First-principles data

BST 50/50 (R3m) by r2SCAN → energy of formation -3.47 eV/atom
Pd8Sn2Bi (C2/m) by HSE06 (remark: doubtful: it includes the strain energy of another functional's geometry) → energy of formation -0.58 eV/atom
CsNa2Cl3 (P-3m1) by PBEsol → energy of formation -1.85 eV/atom
Cu3AgO4 (Pmmm) by r2SCAN → energy of formation -0.55 eV/atom
Ta4Co (I4/m) by MACE-MPA-0 (machine-learned potential) → energy of formation -0.02 eV/atom
Zr2MnIr2RuAl2 (P-4m2) by PBEsol → energy of formation -0.71 eV/atom
Al3Y3AgCuIn (P-6) by PET-MAD-S 1.6 (machine-learned potential) → energy of formation -0.52 eV/atom
CdSn2Se2Te (I4/mmm) by r2SCAN (remark: doubtful: it includes the strain energy of another functional's geometry) → energy of formation -0.39 eV/atom
Fe2PtPd2Ni2 (C2/m) by TM (remark: doubtful: it includes the strain energy of another functional's geometry) → energy of formation -0.07 eV/atom
CdIn2GeAs4 (I-42m) by TM (remark: doubtful: it includes the strain energy of another functional's geometry) → energy of formation -0.09 eV/atom
In3B2P5 (R-3m) by MACE-MPA-0 (machine-learned potential) (remark: doubtful: it relaxed to a cell whose proportions differ from the given one's by over 8%) → energy of formation 0.30 eV/atom
MnTiVTe4 (Cm) by PBEsol (remark: not the ground state) → energy of formation -0.39 eV/atom